First-principles data

rVV10 gives UCu2 [Cmcm] a magnetic moment of 0.80 μ_B/atom.
DFT (PBEsol) gives SrGa6 [Pm-3m] a heat of formation of 0.08 eV per atom.